[HSE06] copper indium gallium selenide (Cu₃In₂GaSe₆) (No. 5): computed widest gap near the Fermi level = 0.999 eV, computed gap between filled and empty levels = 0.999 eV
[HSE06] FeSeS (P213): computed widest gap near the Fermi level = 1.903 eV, computed gap between filled and empty levels = 1.903 eV
[HSE06] ScIn₅CN₅ (No. 1), dopants far apart: computed widest gap near the Fermi level = 0.291 eV, computed gap between filled and empty levels = 0.000 eV, net spin moment of the cell = 2 μB, largest spin moment on one atom = 0.602 μB
[HSE06] RaB2SnO6 (R-3), neutral B interstitial, 40-atom cell: computed widest gap near the Fermi level = 2.736 eV, net spin moment of the cell = 1 μB, largest spin moment on one atom = 0.396 μB